First-principles data

- grain boundary diffusion of H in bcc W along the Σ3(112)[1-10] symmetric tilt boundary: RPBE (remark: the same calculation in r2SCAN missed its lab check) segregation energy from its most stable site in bulk W (negative if bound) -0.61 eV
- C diffusion along the coincidence interface of W(001) with TiN(001), 8:9 heterointerface supercell, azimuthal angle 45°, misfit strain of -0.2% and -0.2% accommodated in TiN: DFT-PBEsol (remark: the same calculation in r2SCAN missed its lab check; an idealized interface) segregation energy from its most stable site in bulk W (negative if bound) -2.54 eV